Computed values

DFT (r2SCAN) gives monoclinic MnAsO2At (space group P21/m) a mean Bader charge (Mn) of 1.39 e, a mean Bader charge (As) of 1.69 e, a mean Bader charge (O) of -1.27 e and a mean Bader charge (At) of -0.53 e.